{"formula": "In-Ga-O in the amorphous phase (In:Ga at. ratio 1:5)", "case": "Ga atom (bonded to 4 O; 2.70 Å from the defect) at an O vacancy (charge 0; the missing O was bonded to 1 In and 2 Ga; nearest metals Ga at 1.4 Å, In at 2.0 Å, Ga at 2.7 Å, Ga at 2.9 Å and Ga at 3.3 Å)", "xc": "r2SCAN", "remark": "not checked against measurements; a learned potential made the glass; with the core hole its sign may differ", "initial-state Ga 1s binding energy relative to the average for gallium in the defect-free film [eV]": 0.26, "initial-state chemical shift of the Ga 1s XPS binding energy from the same atom's defect-free value [eV]": 0.37}
{"formula": "amorphous In-Ga-Zn-O (In:Ga:Zn = 1:4:1)", "case": "Ga atom (bonded to 4 O; to 5 O without the defect; 3.66 Å from the defect) at an O vacancy (charge 0; the missing O was bonded to 3 Ga; nearest metals Ga at 1.4 Å, Ga at 1.7 Å, Ga at 2.0 Å, Ga at 3.3 Å and Ga at 3.7 Å)", "xc": "r2SCAN", "remark": "not checked against measurements; a learned potential made the glass; includes a lasting rearrangement of the glass; with the core hole its sign may differ", "initial-state Ga 1s binding energy relative to the average for gallium in the defect-free film [eV]": 0.40, "initial-state chemical shift of the Ga 1s XPS binding energy from the same atom's defect-free value [eV]": 0.42}
{"formula": "Ga-Zn-O in the amorphous phase (Ga:Zn at. ratio 5:1)", "case": "Ga atom (bonded to 4 O; 3.02 Å from the defect) at interstitial H (charge -1; as a hydroxyl; nearest metals Ga at 2.4 Å, Ga at 2.5 Å, Zn at 2.8 Å, Ga at 2.9 Å and Ga at 3.0 Å)", "xc": "r2SCAN", "remark": "not checked against measurements; a learned potential made the glass; metals trap two of the electrons; includes a lasting rearrangement of the glass; without the cell's charged background, about 0.2 eV higher per unit of positive charge; with the core hole its sign may differ", "initial-state Ga 1s binding energy relative to the average for gallium in the defect-free film [eV]": -0.07, "initial-state chemical shift of the Ga 1s XPS binding energy from the same atom's defect-free value [eV]": 0.06}